Simulation summary

When C substituting for N in Ti2N [P-3m1] (1 in 9) is calculated with r2SCAN, the density of states within about 0.4 eV of the Fermi level is 0.766 states/eV per atom.
We ran LDA on the Ge_{Pt} defect in L1₁-ordered PtCu (1 in 16) and found that its density of states within about 0.4 eV of the Fermi level is 0.510 states/eV per atom.
When the Ga_{B} defect in CaPdNi3B [P6/mmm] (1 in 6) is calculated with vdW-DF3-opt2, the density of states within about 0.4 eV of the Fermi level is 0.582 states/eV per atom.
When Ir2CoNiAl4 [P4/mmm] is calculated with r2SCAN, the density of states within about 0.4 eV of the Fermi level is 0.296 states/eV per atom, the spin polarisation near the Fermi level is 20.70 % and the largest spin moment on one atom is 1.061 μB.